{"formula": "interstitial H atom in the vicinity of the a-HfO2/a-SiO2 interface", "case": "d = 2.5 Å from interface 2 into a-SiO2, bonding: 1 O (q = +1), 1 Si (q = -1)", "xc": "TASK", "remark": "one site in one model; a metastable level in HSE06; includes a wider rearrangement of the stack; the H stays a proton, with its electrons on the stack's own atoms; not converged with the cell's size; the same calculation in HSE06 missed its lab check", "(0/-1) charge transition level above the a-HfO2 VBM [eV]": 1.36}